Computed values

B3LYP-D4/C-PCM with no outer waters gives the [Cr(NH3)2(H2O)4]3+ cation in aqueous media (octahedral quartet, three unpaired electrons) a d(Cr–NH3) of 2.046 Å, a minimum Cr–O(H2O) bond distance of 2.006 Å and a longest Cr–O(aqua) distance of 2.032 Å.